Computed values

Crystal	Space group	Method	Formation energy from the elements [eV/atom]
YLuSbTe	C2/m	PET-OMAD-S (machine-learned potential)	-1.16
Li2HgSiTe4	I-42m	WC	-0.41